a regular Si-Si bond near the SiO2/relaxed Si0.75Ge0.25(001) interface (0.7 Å into the Si0.75Ge0.25 from interface 2, at a site bonded to 1 O + 3 Si, Fermi level at the VBM of Si0.75Ge0.25) was studied in HSE06 hybrid DFT (remark: one site in one model; not checked against measurements), where its formation energy from the neutral site as built, charge 0 equals 0.00 eV.